DFT results

bare (10-10) face of GaN, surface Ga atom (bonded to 3 N, and to O of the adsorbate; 0.1 Å below the adsorbate-free surface's top heavy atom) beside reacted acetic acid (split into C2H3O2 (on Ga) and H (on N)), coverage 1.01 per nm² by HSE06 ΔSCF on r2SCAN+rVV10 geometries (remark: its lab check passed, but had no case like this; its calibration, in a metal, may not carry over; other products may be lower) -> BE(Ga 2p3/2) relative to E<sub>vac</sub> of the surface prior to adsorption (single-line experimental calibration) 1122.41 eV